Calculated properties

We ran PBE+U on Ba2Ni3AgO6 (Fmmm) and found that its average volume per atom is 15.0 A^3/atom.